Computed values

Within collision-limit rate theory on CCSD(T)//ωB97X-D3(BJ), the gas-phase ligand exchange HfH3F + AlH3 → HfH4 + AlH2F (remark: not checked against measurements; no saddle was found, and the real rate may be far lower; the pair may be trapped as a complex) is found to have a decadic logarithm of an upper limit on the reaction rate constant in cm³ per molecule per second at 100 °C in the high-pressure limit of -18.7, a decadic logarithm of an upper limit on the reaction rate constant in cm³ per molecule per second at 200 °C in the high-pressure limit of -16.7, a decadic logarithm of an upper limit on the reaction rate constant in cm³ per molecule per second at 300 °C in the high-pressure limit of -15.4 and a decadic logarithm of an upper limit on the reaction rate constant in cm³ per molecule per second at 400 °C in the high-pressure limit of -14.5.
Reacted MoF6 (split into F5Mo (on O) and F (on Hf)) on aminated m-HfO2(001) (3.8 μ-NH2 nm⁻², 3.8 μ-OH nm⁻²) (θ = 0.95 nm⁻²) was studied in r²SCAN on r²SCAN+rVV10 geometries (remark: the surface is metastable, as it has a lower form; other products may be lower), where its E_vac(with adsorbate) − E_vac(without adsorbate) equals 1.64 eV.
Within optB88-vdW//rev-vdW-DF2, the reaction Co(acac)2(g) + 9/5 SiH4(g) → Co(s) + 9/5 SiH3OC(CH3)(CHC(CH3)(O))(g) + 1/5 CO2(g) + 4/5 CH4(g) (acac: acetylacetonate) (remark: this method missed its lab check, putting depositions too far uphill) is found to have an electronic contribution to the reaction energy of -1.59 eV, a ΔG at 200 °C with each gas at 1 bar of -1.61 eV, a ΔG at 300 °C with each gas at 1 bar of -1.65 eV and a ΔG at 400 °C with each gas at 1 bar of -1.69 eV.
An O atom (bonded to 3 Zr at 1.99 to 2.24 Å; 2.4 Å from the defect's centre; 0.7 Å into the amorphous ZrO2 from the interface) at an O vacancy (charge -1; spin moment 1 μB; 1.9 Å into the amorphous ZrO2 from the interface) in a stack of a-ZrO2 on a-Al2O3 was studied in PBEsol ΔSCF on HSE06 geometries (remark: atoms' shifts narrowly missed their lab check; one small model of the interface), where its O 1s ΔBE (initial-state part, ref. mean BE inside a-ZrO2 without the defect) equals 0.07 eV and its final-state contribution to the O 1s core-level shift relative to the mean line inside defect-free amorphous ZrO2 equals -0.18 eV.
A Hf-on-Al substitution paired with a Ca-on-Al substitution in α-aluminium oxide (charge +1, spin 1/2, about C1 symmetry, nucleus: O with 3 Al at 1.86 to 1.94 Å, 1 O at 2.12 Å and 1 Ca at 2.13 Å, 2.12 Å from the atom with the most spin) was studied in HSE06, where its a_iso(¹⁷O) equals -71.7 MHz, its ¹⁷O dipolar hyperfine coupling T (A∥ = a_iso + 2T) equals -73.0 MHz, its nuclear quadrupole coupling constant of ¹⁷O equals -6.75 MHz, its asymmetry of the EFG tensor equals 0.26, its net spin within the atom's Voronoi cell equals 0.436 electrons and its l = 0 projected spin population in the atom's PAW sphere equals 0.012 electrons.
A freestanding [110]-oriented nanowire, 1.27 nm in diameter, of tantalum monocarbide (Fm-3m) (36 atoms per unit cell, composition Ta18C18, T = 300 K, transport along the wire axis) was studied in RPBE on rescaled r²SCAN geometries (remark: not checked against measurements; functionals differ widely on its moments; its moments gain little, and may vanish with more k-points; another spin state competes), where its G_ball equals 8.97 G₀, its ballistic Landauer conductance per cross-sectional area G/A equals 0.540 ×10¹⁵ S/m², its specific ballistic conductance (G/A) divided by its bulk value equals 0.510 and its σ/σ_bulk in the constant relaxation time approximation with τ = τ_bulk equals 0.202.
Within PBEsol, C interstitial at the coincidence-site-lattice interface between Al3Sc(111) and N-terminated TaN(0001) with the WC structure (1 solute per 0.87 nm², 1:4 surface unit cell match, twist angle 0°, TaN strain -1.6% and -1.6%) (remark: the same calculation in r2SCAN missed its lab check; an idealized interface, with no sites tried inside the TaN; the conductor would break within itself first; the fracture surfaces are metastable) is found to have a Rice-Wang ΔW_sep per solute, solute retained on the cleaved TaN surface (< 0 embrittling) of -0.27 eV.
The etch step (*NH)2(*O)Si(OH) + HF(g) + HF(g) → (*NH)2SiF(OH) + *OH + HF(g) (HF breaking the Si-O back bond, with a second HF as the proton's relay) on amorphous Si2N2O with 1.7 NH2, 3.4 OH and 3.4 NH per nm² (at the Si that starts bonded to O at 1.62, O at 1.66, N at 1.70 and N at 1.73 Å, whose 1.66 Å bond breaks, 1.18 nm² cell) was studied in HSE06-D3(BJ)//r²SCAN+rVV10 (remark: not checked against measurements; one patch of a glass that a learned potential made; one site of one small amorphous model; the surface is metastable, as it has a lower form), where its total binding energy of the two coadsorbed reactants relative to the free molecules and surface (negative if bound) equals -1.61 eV and its net energy change from separated reactants to separated products at the best site located equals -0.77 eV.
An Os-on-Al substitution in aluminium nitride (charge +3, spin 1, about C3v symmetry, nucleus: N with 4 Al at 1.87 to 1.98 Å, 2.91 Å from the atom with the most spin) was studied in HSE06, where its smallest-magnitude principal value of the ¹⁴N hyperfine tensor equals -1.04 MHz, its nitrogen-14 hyperfine interaction tensor eigenvalue with the middle absolute value equals -1.04 MHz, its principal ¹⁴N hyperfine coupling constant of largest magnitude equals -1.06 MHz and its core-polarization contribution to the ¹⁴N isotropic hyperfine coupling constant equals 0.21 MHz.
Pt diffusion via vacancies in tungsten semicarbide (P-31m) (on the W sublattice, in a pair with one W vacancy) was studied in optB86b-vdW on r²SCAN geometries (remark: not checked against measurements; activation energies built on it missed their lab check), where its 3D migration barrier equals 2.86 eV.
the gas-phase ion-pair formation e⁻ + CoCp(PMe3) → Co(PMe3)⁺ + Cp⁻ + e⁻ was studied in B2GP-PLYP-D3(BJ)//ωB97X-D3(BJ) (remark: not checked against measurements), where its 0 K thermochemical threshold energy equals 7.46 eV.
a shorted metal-ferroelectric-metal structure of Pca2_1 HfO2(111) with Ru(0001) as top and bottom electrodes (6 cation planes thick, hcp Ru strained to fit the film, abrupt single-domain model, polarization counted from cubic fluorite, with 1/2 F added for each outermost cation at its top interface, at the top electrode) was studied in RPBE on r²SCAN+rVV10 geometries (remark: the same calculation in r2SCAN+rVV10 missed its lab check; includes any change in the interface's bonding), where its n-type Schottky barrier for P away from the electrode relative to P toward it equals 0.32 eV.
The etch step (*Si)2SiF2 + Br2(g) → (*Si)SiBrF2 + *SiBr (Br2 breaking the Si-Si back bond; once the site has reacted with 1 F2) on Si(100)-2×1 with the dangling bond of every dimer atom saturated by one F (1.18 nm² slab model) was studied in transition-state theory on RPBE//r²SCAN+rVV10 (remark: r2SCAN+rVV10 missed its lab check on barriers; a lower path may exist), where its log₁₀ of the barrier-crossing rate (s⁻¹ per free site) from the gas phase at 25 °C and 1 Torr equals -15.8, its log₁₀ of the barrier-crossing rate (s⁻¹ per free site) from the gas phase at 250 °C and 1 Torr equals -8.2 and its log₁₀ of the barrier-crossing rate (s⁻¹ per free site) from the gas phase at 600 °C and 1 Torr equals -4.0.
A Cu-on-Si substitution in 3C-carborundum (F-43m) (3C polytype, charge 0, spin 3/2, about Td symmetry, nucleus: C with 3 Si at 1.86 Å and 1 Cu at 2.01 Å, 2.01 Å from the atom with the most spin, mean of 4 alike) was studied in DD-PBE0 on HSE06 geometries, where its ¹³C isotropic hyperfine parameter a_iso equals 17.8 MHz, its dipolar ¹³C hyperfine coupling constant T (A∥ = a_iso + 2T) equals 11.1 MHz and its net spin within the atom's Voronoi cell equals 0.391 electrons.
A F interstitial defect in molybdenum hemicarbide (Pbcn) (at 1 bar F2, assuming no compound formation) was studied in PBEsol on rescaled r²SCAN geometries (remark: not checked against measurements), where its base-10 logarithm of the solid solubility of fluorine at 100 °C in atoms per matrix atom equals -16.1, its base-10 logarithm of the solid solubility of fluorine at 400 °C in atoms per matrix atom equals -10.8 and its base-10 logarithm of the solid solubility of fluorine at 800 °C in atoms per matrix atom equals -8.3.
Within HSE06-D3(BJ)//r²SCAN+rVV10, the etch step XeF2(g) → F (on 1 C) + XeF (on 1 C) (XeF2 breaking its Xe-F bond) on clean diamond(100)-(2×1) surface with symmetric dimers (1.01 nm² slab model) (remark: not checked against measurements; r2SCAN+rVV10's magnetism here may be an artefact) is found to have an adsorption energy ΔE_ads of the unreacted species (more negative = more strongly bound) of -0.32 eV and a reaction energy ΔEr (product relative to isolated reactants) of -2.81 eV.
Within HSE06, a Mo-on-In substitution in c-indium sesquioxide (charge +1, spin 1, on the In site with 6 O at a mean 2.19 Å, about C2 symmetry, nucleus: Mo with 6 O at 2.01 to 2.16 Å, part of the defect and with the most spin) (remark: transition-metal guests' couplings missed their lab check; the orbital term is left out, and may be large) is found to have a ⁹⁵Mo hyperfine A-tensor eigenvalue with the smallest absolute value of 65.6 MHz, a ⁹⁵Mo hyperfine A-tensor eigenvalue with the middle absolute value of 89.2 MHz, a ⁹⁵Mo hyperfine A-tensor eigenvalue with the largest absolute value of 100 MHz and a core-polarisation component of the molybdenum-95 isotropic hyperfine interaction of 18.0 MHz.
Within HSE06, a Mg-site vacancy paired with a Ga-on-Mg substitution in magnesia (lowest formation energy configuration for each q) (remark: not checked against measurements) is found to have an ε(0/-) − Ev of 0.73 eV, a dε(0/-1)/dP, referenced to the VBM of 4 meV/GPa and a pressure dependence of the (0/-1) level depth below EC, d(EC − ET)/dP of 60 meV/GPa.
perovskite SrZrO3:Bi,Li (1 Bi_Sr + 1 Li_Sr per 8 f.u.) (0 K clamped monodomain response, lowest-energy atomic arrangement found, zero-stress geometry in Pm, axes apc ≤ bpc ≤ cpc) was studied in LDA (remark: the same calculation in r2SCAN+rVV10 missed its lab check; the cell is polar, so this may be a frozen ferroelectric's response), where its smallest eigenvalue of the static dielectric tensor equals 31.3, its second-largest principal static dielectric constant equals 33.6 and its maximum principal static relative permittivity equals 40.9.
Within ωB97X-D3(BJ), gas-phase abstraction from IrCl3 by SiCl3 to form IrCl2 and SiCl4 is found to have an Ir–Cl bond distance (reacting bond, first reactant) of 2.18 Å, a MBO(Ir–Cl) for the reacting bond in the first reactant of 1.14 and an Ir partial charge in the first reactant (Hirshfeld scheme) of 0.28 e.
Within RPBE, Ru (Fm-3m) (in shear on (111) along [1-10], other stresses relaxed) (remark: not checked against measurements; in r2SCAN an instability sets in before the peak) is found to have a critical engineering shear strain at the stress peak of 21 %.
Within rev-vdW-DF2, adsorbed NbCl5 on Si-terminated NbSi2(10-12) carrying 7.8 pre-adsorbed Cl per nm² (lateral cell area: 1.53 nm²) (remark: this method missed its lab check on clean surfaces; the surface itself rearranges; it may split as it lands; the layer has a lower arrangement that the search missed; the clean surface was searched harder than the layer; it binds differently on the clean surface) is found to have an E_ads − E_ads(clean surface), positive if weaker of 2.14 eV.
the surface reaction ZrCl3* → ZrCl2* + Cl* on aluminum-terminated D023-ZrAl3(110) was studied in rev-vdW-DF2, where its TS Zr···Cl distance (bond cleavage) equals 3.37 Å, its abs(ν_imag) at the TS, rigid slab equals 90 cm-1, its net Bader charge on the adsorbate in the activated complex equals -1.16 e and its ZPE correction to the forward barrier equals -0.01 eV.
the intermediate in the aqueous cleavage of the P-O bond of PO(OH)2-OPO(OH)2 (a cluster model of phosphosilicate glass) by H3PO4 (3 further explicit waters, etchant at 1 mol/L, associative path; at this point: adduct) was studied in B3LYP-D4/C-PCM, where its P–O(leaving group) distance equals 1.771 Å.